Calculated properties

Formula & Space group & Method & Enthalpy of formation [eV atom⁻¹] \\
\hline
Tl4AgInH8 & Cmmm & PBE & 0.43 \\
TaSi$_{4}$C$_{5}$ & Imm2 & MACE-MPA-0 (machine-learned potential) & -0.07 \\